Computed values

## Au₃TaTe₄ (No. 215)
PET-OMAD-S (machine-learned potential) results
E_f: -0.13 eV atom⁻¹

## Mg2In3GaO8 (R-3m)
r²SCAN results
static dielectric constant: 9.5

## Ga₃AlAs₂Sb₂ (No. 25), +1.6% (100) biaxial strain
MACE-MPA-0+D3(BJ) (machine-learned potential) results
minimum optical phonon frequency ω_min at the Γ point (imaginary modes negative): 53.02 cm-1

## ordered Cs₀.₅Li₀.₅Br (No. 123)
PBEsol results
Debye characteristic temperature from elastic data: 144.1 K

## Sr₂Pd₃ (No. 71)
r²SCAN results
minimum optical phonon frequency ω_min at the Γ point (imaginary modes negative): 75.51 cm-1

## BaPdCuAl (No. 160)
HSE06 results
average volume per atom: 24.3 Å³/atom

## Be₃ZnS₃Se (No. 156)
r²SCAN results
calculated energy gap: 3.52 eV

## YGaH₆ (No. 166), +1% (0001) biaxial strain
HISS results
remark: without LO-TO splitting
top zone-centre optical mode: 1729 cm-1

## ordered GeS₀.₅Se₁.₅ (No. 8)
r²SCAN+D3(BJ) results
conduction-band effective mass: 0.53 m0

## InGa₄P₂Sb₃ (No. 160), under 2 GPa
PET-MAD-S 1.6 (machine-learned potential) results
minimum optical phonon frequency ω_min at the Γ point (imaginary modes negative): 34.47 cm-1

## Cu₂CdVS₂Se₂ (No. 42)
PBEsol+DMFT results
long-time d-shell moment in the paramagnet (maximum over sites): 1.266 μ_B
largest instantaneous d-shell magnetic moment: 2.091 μ_B
mass enhancement factor: 2.260

## SnGe₃SeTe₃ (No. 6), -0.5% (001) biaxial strain
HSE06 results
calculated energy gap: 0.58 eV